Calculated properties

Within DFT-r2SCAN, rhombohedral K3AgH2N2 (R3m) (remark: doubtful: it includes the strain energy of another functional's geometry) is found to have a formation energy per atom of 0.10 eV/atom.
Within DFT-PBEsol, the wurtzite CuH (10-10) surface (slab thickness = 4.9 Å) is found to have a surface energy σ of 0.58 J m⁻².
orthorhombic Rb2Ca2Cl5Br (Cmmm) was studied in DFT-PBE, where its computed bandgap equals 4.78 eV.
Within DFT-PBE, a neutral As antisite on the Al site in orthorhombic Ti2Pt2AlAs (Pmn2_1) (24-atom host supercell, chemical potentials taken from the elemental phases) (remark: doubtful: it includes the strain energy of another functional's geometry) is found to have a defect formation energy of 0.48 eV.
Within DFT (LDA), tetragonal Li2HgI4 (P-42m) is found to have a computed largest eigenvalue gap in the neighborhood of the Fermi level of 1.915 eV and a computed ε(lowest unoccupied) − ε(highest occupied) of 1.673 eV.
Within DFT-r2SCAN, Li at the Hg position in laffittite (AgHgAsS3) (Li doping level: 16.7%) is found to have a unit cell dimension a of 6.646 Å, a unit-cell parameter b of 11.36 Å, a cell length c of 7.831 Å, a mean dopant-site bond length (CN = 4) of 2.522 Å and an atomic volume change ΔΩ/Ω0 of -1.986 %.
The neutral Si vacancy (site 4 of 6) in triclinic ordered Si0.5Ge0.5 (P1) (periodic cell with 24 atoms) was studied in DFT-HSE06 (remark: doubtful: the step to a band edge, which was taken from another method's bands, may not hold here), where its computed ε(lowest unoccupied) − ε(highest occupied) equals 0.000 eV.
Within DFT-PBE, the D019 WCo3 (0001) surface (slab thickness = 6.1 Å) is found to have a magnetization M of 0.41 Bohr magnetons per atom.
Within LAK, the (110) surface of LiSi2N3 (Cmc21) (13.8 Å film) is found to have an electron affinity (EA) of 1.48 eV.
Within DFT-PBEsol, rhombohedral In2AlGaO6 (R3) (remark: doubtful) is found to have a hole conductivity effective mass (directional harmonic mean) of 1.800 m₀.
The (111) surface of L12 Fe3Pt (Pm-3m) (4.3 Å film) was studied in DFT-PBE, where its magnetization M equals 2.34 Bohr magnetons per atom.
A two-dimensional crystal of PbSb2Te4 was studied in DFT-PBEsol, where its valence band maximum below the vacuum level equals 5.10 eV.
Within PBE+D3(BJ), monoclinic ordered BeBr1.5Cl0.5 (Cm) is found to have a formation energy per atom of -1.25 eV/atom.
Within SevenNet-0 (machine-learned potential), orthorhombic ordered Hf0.75Zr0.25N (Imm2) is found to have a bulk modulus B0 of 266 GPa.
Within RPBE, tetragonal ZrCuSiAs (P4/nmm) is found to have a DOS near EF (about ±0.2 eV) of 0.184 states/eV per atom.
Within DFT-r2SCAN, O at the C position in hexagonal WC (1-in-18 replacement) is found to have a substitution energy E_sub of -1.81 eV.
Within rSCAN, the orthorhombic HfO2 (001) surface (Pbca) (slab thickness = 15.3 Å) is found to have an electron affinity (EA) of 3.50 eV. In the lab, HfO2 (phase not stated) shows an electron affinity of 2.5 eV.
Within PBE+D3(BJ), a two-dimensional crystal of monoclinic NbMoS4 (C2/m) (2 ML) is found to have a cleavage energy of 0.58 J m⁻².
the orthorhombic WIrO4 (010) surface (Cmmm) (slab thickness = 9.9 Å) was studied in DFT (LDA), where its surface energy σ equals 1.33 J m⁻².
Within rev-vdW-DF2, monoclinic SiGeP2Br2 (C2) is found to have a mean atomic volume of 28.3 Å3/atom.
The (001) face of wulfenite (PbMoO4) (slab thickness = 9.0 Å) was studied in DFT-PBEsol, where its avg. NN distance rNN equals 1.900 Å, its height difference between the highest and lowest nuclei in the film equals 7.754 Å and its separation of the closest pair of atoms equals 1.742 Å.
Co3Cu2 (Immm) was studied in DFT-PBE, where its formation energy per atom equals 0.10 eV/atom.
A two-dimensional crystal of monoclinic MoReS4 (C2/m) (1L) was studied in r²SCAN+D3(BJ)-ATM, where its WF equals 4.63 eV.
A neutral Al interstitial in trigonal ZrTaAlC (P-3m1) (32-atom host supercell, chemical potentials taken from the elemental phases) was studied in DFT-PBEsol (remark: doubtful: it includes the strain energy of another functional's geometry), where its defect formation energy equals 0.38 eV.